According to r2SCAN, calcium iridium zinc carbide (Ca2IrZnC) (P4/mmm) (at 10 gigapascals) has a N(E) within ~0.2 eV of EF of 0.425 states/eV per atom.

According to MGGAC, F (Cmce) has an electron effective mass m* of 2.92 mₑ.

According to rSCAN, bismuth scandium oxide (BiSc3O6) (R-3) has a V/N of 13.7 Å³ per atom.

According to SevenNet-l3i5 (machine-learned potential), CoNiPt2 intermetallic (P-6m2) (remark: without LO-TO splitting) has a top zone-centre optical mode of 268 cm^-1.

At the r2SCAN level, RuNiAl2 intermetallic (P4/mmm) shows an E_form of -0.79 eV atom⁻¹.

According to optB88-vdW, CuH (copper(I) hydride) (P6_3mc) (remark: without LO-TO splitting) has a top zone-centre optical mode of 1088 cm^-1.

According to PBEsol, scandium yttrium gallium arsenide (Sc2Y2GaAs5) (R-3m) has a N(E) within ~0.2 eV of EF of 0.232 states/eV per atom.

According to PET-MAD-S 1.6 (machine-learned potential), Nb2TaAu2 intermetallic (I4/mmm) (fixed Nb2VAu2 cell) has a polycrystalline shear modulus in the Voigt-Reuss-Hill approximation of 66.67 GPa, a Hill-averaged Young's modulus of 180.3 GPa, an elastic constant C11 of 247.0 GPa, an elastic constant C12 of 201.0 GPa, an elastic constant C13 of 158.6 GPa and an elastic constant C33 of 298.5 GPa.

According to r2SCAN, tantalum niobium carbide (TaNbC2) (C2/m) has a mean C-site bond distance (CN = 4) of 2.153 Å.

At the r2SCAN level, Cd3HgZn4S8 (R3m) shows an electron effective mass m* of 0.16 mₑ.

At the r2SCAN level, Co4Pd4PtRu4 intermetallic (I4/m) shows a magnetic moment of 0.79 μB per atom.

In the lab, TaNbWMo (bcc, Im-3m) shows a density of 13.75 g/cm³ (as-cast, near-equiatomic). At the r2SCAN level, TaNbWMo intermetallic (F-43m) shows a unit cell dimension a of 6.444 Å, a mass density of 13.74 g/cm^3 and an average nearest-neighbor distance of 2.791 Å.

According to r2SCAN, Sb4Ta2O11 (P-1) ((001) plane strained biaxially by +3%) (remark: doubtful) has an electron effective mass m* of 0.94 mₑ.

At the r2SCAN level, SnSi8C (R3m) shows a calculated bandgap of 0.00 eV.

According to PBEsol, lanthanum iridium gallium silicide (La2Ir4GaSi3) (P-4m2) has a K0 of 175 GPa.

At the PBEsol level, Co5PdPt2 (R3m) shows a N(E) within ~0.2 eV of EF of 1.198 states/eV per atom, a spin polarisation near the Fermi level of -53.03 % and a highest spin magnetic moment among all atomic sites of 1.851 Bohr magnetons.